Calculated properties

Q: What does SG4 give for K1 Li1 O4 Zn3 (Cm) (ε_biax = +1.5% in the (001) plane, all other strains zero)?
A: The theoretical E_gap is 1.53 eV.